{"compound": "ordered Hf₀.₅Zr₀.₅O₂", "space_group": "Pc", "system": "Ta dopant on a Hf site neighboring an Y dopant on a Hf site (Ta(Hf)–Y(Hf)), polar orthorhombic phase, Hf and Zr in alternate (001) planes, charge +1, spin 1/2, about C1 symmetry, nucleus: O with 2 Hf at 2.06 to 2.11 Å and 1 Zr at 2.18 Å, 2.71 Å from the atom with the most spin", "method": "PBEsol on HSE06 geometries", "remark": "a lower, rearranged state exists", "¹⁷O Fermi contact term [MHz]": -4.89, "A_dip(¹⁷O) (A∥ = A_iso + 2A_dip) [MHz]": -12.0, "eQV_zz/h at the ¹⁷O nucleus [MHz]": 0.77, "∫(ρ↑ − ρ↓) dV over the atom's Voronoi cell [electrons]": 0.076}
{"compound": "hydroxylated monoclinic HfO₂(001), with 7.6 bridging OH per nm²", "system": "reaction O-Zr(NMe2)3* + H2O → O-Zr(NMe2)2(OH)* + HNMe2 (co-reactant's ligand exchange; following O-H* + Zr(NMe2)4 → O-Zr(NMe2)3* + HNMe2; the grafted Zr is bonded to two O and one OH of the surface), simulation box cross-sectional area: 1.06 nm2", "method": "r2SCAN+rVV10", "Zr–O interatomic distance for the new bond in the product structure [angstrom]": 1.96}